[derived from r2SCAN+U and from harmonic phonons (PBEsol)] Ca2NiFeO6 in R-3, No. 148: volumetric heat capacity at 298 K (PBEsol, harmonic approximation) = 3.22 MJ/(m³·K)
[DFT-PBEsol] Sc2InTi2N3 in P3m1: average volume per atom = 12.6 A^3/atom
[the Bethe-Salpeter equation (on r2SCAN's bands, from G0W0's gap)] Y6WO12 in R-3, No. 148, gap: G0W0: calculated first bright exciton energy (based on the G0W0 gap) = 4.65 eV
[r2SCAN, averaged at 300 K] TlF-II: average hole effective mass = 2.61 mₑ
[r2SCAN+rVV10] Pb3Te2I2 in C2/m, No. 12: average volume per atom = 38.7 A^3/atom
[a learned potential, Reuss's bound at 300 K, on a structure that the potential relaxed and DFT didn't] Nd4ON3 in Pm-3m, No. 221: MLFF Reuss bound on the bulk modulus at room temperature = 146.7 GPa
[r2SCAN+U] layered LiCoO2 in R-3m: static dielectric constant = 12.3
[DFT (r2SCAN)] La2O2(CN2) in Fmm2, No. 42: average volume per atom = 15.6 A^3/atom
[DFT-PBEsol] BaTaNbO6 in P6_3, No. 173: mass density = 6.09 g/cm³
[r2SCAN+rVV10] KHgSn in P6_3/mmc, No. 194: mass density = 5.95 g/cm³, energy relative to competing phases = 124 meV/atom, cohesive energy (E_coh) = 1.91 eV per atom, total density of states (TDOS) at EF = 0.43 per eV per atom
[a learned potential, which relaxed it where DFT didn't] CuNbS2 in Pnma, No. 62: equilibrium volume predicted by a machine-learned interatomic potential = 16.28 A^3/atom, formation energy from geometry optimization with a machine learning interatomic potential alone = -0.949 eV per atom, MLIP E_hull (MLIP-relaxed structure) = 42 meV/atom
[rev-vdW-DF2] SnI2Cl6 in P-1, No. 2: calculated minimum direct band gap = 0.86 eV
[DFT (r2SCAN)] Cs2RbAlF6 in Fm-3m, No. 225 (remark: without LO-TO splitting): highest optical phonon frequency at Γ = 561 1/cm
[a learned potential, which relaxed it where DFT didn't] Mg2NiOsH6 in Fm-3m, No. 225: equilibrium volume predicted by a machine-learned interatomic potential = 7.87 A^3/atom, formation energy from geometry optimization with a machine learning interatomic potential alone = -0.142 eV per atom, MLIP E_hull (MLIP-relaxed structure) = 180 meV/atom
[r2SCAN+rVV10] Ag2Cd5In4Se12 in I-4, No. 82: m*_DOS,e = 0.10 mₑ, effective electron mass mn* in the direction of lowest mass = 0.11 mₑ, electron effective mass in the heaviest direction = 0.12 mₑ, energy separation to the next conduction band at the CBM = 1.54 eV, hole density-of-states effective mass = 2.11 mₑ, hole effective mass in the lightest direction = 0.73 mₑ
[DFT (r2SCAN)] CaLuNi in Cmcm, No. 63: magnetic moment = 0.00 Bohr magnetons per atom